First-principles data

1. K2TeO2F4 (I4/m, #87), lattice fixed to that of Rb2TeO2F4: r2SCAN (remark: doubtful) hole mass (harmonic mean over directions) 9.116 m_e